Calculated properties

DFT-r2SCAN gives Nd4SbTe3 in No. 139 a phonon-limited resistivity at 300 K of 34 μΩ cm.

DFT-r2SCAN predicts that ilmenite NiTiO3 in R-3 (remark: without scattering by spins) has a lattice thermal conductivity along a at 300 K by the Boltzmann equation in r2SCAN of 11.08 W/(m K), a lattice thermal conductivity along b at 300 K by the Boltzmann equation in r2SCAN of 11.08 W/(m K), a lattice thermal conductivity along c at 300 K by the Boltzmann equation in r2SCAN of 11.77 W/(m K), a mean lattice thermal conductivity with one isotope of each element at 300 K by the Boltzmann equation in r2SCAN of 11.42 W/(m K) and a lattice thermal conductivity in its best direction at 300 K by the Boltzmann equation in r2SCAN of 11.77 W/(m K).